First-principles data

| crystal | space group | system | theory | remark | result |
|---|---|---|---|---|---|
| Sc3Au2Al3Zn | Cm, no. 8 | - | HSE06 | doubtful: it includes the strain energy of another functional's geometry | energy of mixing from Sc3Au2Zn4 and Sc3Au2Al4 in the C2/m structure -11.23 meV/atom |
| YPt2Ge | P63/mmc, no. 194 | neutral Ge-on-Y antisite, vs. pure elements, 32 atoms/cell | PET-OMAD-S (machine-learned potential) | - | defect formation energy 2.98 eV |
| SmSeO3Cl | Pnma | - | HISS | - | net moment 0.83 μB per atom |
| Fe5Pt2Pd2Ni | P4mm, no. 99 | - | r2SCAN | without LO-TO splitting | top optical phonon 265 cm⁻¹ |
| Nb3Al2C | P4132, no. 213 | Nb-site Re, 1 out of 12 | r2SCAN | - | substitution energy 1.07 eV |
| MnNi3Ga2 | P-3m1, no. 164 | (10-10)-oriented surface, 10.5 Å thin film | PBEsol+DMFT | - | largest lasting moment of a d shell in the paramagnet 3.617 μB; largest instantaneous moment of a d shell 3.757 μB |
| FrLiHgS2 | I-4m2, no. 119 | Hg-site In, dopant: In, 11.1% | DD-RSH-CAM | doubtful: the k-mesh, or the interpolation on it, may be too coarse | calculated widest gap near the Fermi level 1.881 eV; net spin moment of the cell 1 μB; largest spin moment on one atom 0.034 μB |
| Mg2Ga2Al3 | C2/m, no. 12 | (100)-oriented surface, 9.4 Å thin film | r2SCAN | - | density of states within about 0.2 eV of the Fermi level 0.235 states/eV per atom |
| LaAgSe2O8 | P-3m1 | - | PBEsol | - | mean electron mass 0.54 electron masses |
| VSn3SSe7 | Pm | sheet, 1 layer | r2SCAN+D3(BJ) | - | mean distance to the nearest neighbour 2.591 Å; height between the outermost atoms 3.371 Å; lattice constant a 3.717 Å; lattice constant b 13.04 Å |
| Ca2Ag4Al5 | Fmmm, no. 69 | neutral Ca vacancy, calculated in a cell of 33 atoms | vdW-DF2 | - | density of states within about 0.4 eV of the Fermi level 0.368 states/eV per atom |
| Ca2ScPd3 | - | (101) thin film, ≈10-Å-thick layer, indices in the ordered crystal's lattice basis | r2SCAN | - | work function 3.28 eV |
| BaScIrO6 | P312, no. 149 | neutral native Ir interstitial, vs. pure elements, 27 atoms/cell | HSE06 | doubtful: it includes the strain energy of another functional's geometry | defect formation energy -3.72 eV |
| Ru4Co | - | (0001) thin film, roughly 11 Å in thickness, a {111} face of the cubic parent, outermost ruthenium substituted with copper | HSE06 | doubtful | net moment 0.97 μB per atom |
| Pd8CuSi2 | Immm, no. 71 | - | r2SCAN | - | volume 14.4 Å³ per atom |
| WMoS2Te2 | Pm, no. 6 | two-dimensional (2D) nanosheet, 1-layer slab | r2SCAN+D3(BJ) | - | energy of formation -0.44 eV per atom |
| Li2VGeO5 | P4/nmm | Sn substituting for Ge, 1 in 4 | HSEsol | - | calculated gap between filled and empty levels 3.165 eV; net spin moment of the cell 4 μB; largest spin moment on one atom 0.768 μB |
| HgZnSn2Sb4 | I-4 | - | WC | - | calculated gap between filled and empty levels 0.000 eV |
| MgIrZn2 | I-4m2, no. 119 | (100)-oriented surface, 3.8 Å thin film | PBEsol | - | calculated band gap 0.00 eV |
| HgZn3S3Te | R3m, no. 160 | neutral S vacancy (site 1 of 3), calculated in a cell of 32 atoms | r2SCAN | doubtful: the moment doesn't fit the electron count, so bands are partly filled on this k-mesh | net spin moment of the cell 1.343 μB; largest spin moment on one atom 0.100 μB |
| SnSi3C | Cm | neutral Sn vacancy (4-fold site), 30-atom cell, from the pure elements | PBEsol | - | defect formation energy -0.69 eV |
| Pt4Si | P4/nmm, no. 129 | (100)-oriented surface, 3.9 Å thin film | BLYP | - | work function 4.80 eV |
| Lu2Ti2O7 | C2/m, no. 12 | neutral Ti vacancy, vs. pure elements, 33 atoms/cell | PBEsol | - | defect formation energy 16.43 eV |
| Ag3Ga2 | R-3, no. 148 | - | MS-PBEl | doubtful | density of states within about 0.4 eV of the Fermi level 0.252 states/eV per atom |
| Sn2SiGe3 | P1, no. 1 | neutral Ge vacancy (site 2 of 6), calculated in a cell of 24 atoms | r2SCAN | - | calculated gap between filled and empty levels 0.000 eV |
| Sn2PbCdS4 | P4/mmm, no. 123 | - | LDA | - | calculated band gap 0.00 eV |
| VIr8 | I4/mmm, no. 139 | neutral Ir vacancy (next to 10 Ir and 2 V), supercell size: 27 atoms, chemical potential limit: V-rich | r2SCAN | - | defect formation energy 2.19 eV |
| Fe3Co4NiB4 | Cm | Ru substituting for Fe (next to 4 B, 5 Co, 3 Fe and 3 Ni), 1 in 9 | optPBE-vdW | doubtful: it includes the strain energy of another functional's geometry | substitution energy 0.61 eV |
| BaPtGaSn2 | I4mm | - | PBEsol | - | bulk modulus 70 GPa |
| BaRu2AsP | I4mm, no. 107 | As-site Pb, 1 out of 5 | PBEsol | - | density of states within about 0.4 eV of the Fermi level 0.404 states/eV per atom |
| Pd6CuGa5 | P2/m, no. 10 | - | r2SCAN | - | density of states within about 0.4 eV of the Fermi level 0.376 states/eV per atom |
| La5InAl4 | P4/mmm, no. 123 | Al-site Zn (site 2 of 2), 1 out of 16 | r2SCAN | - | density of states within about 0.4 eV of the Fermi level 0.519 states/eV per atom |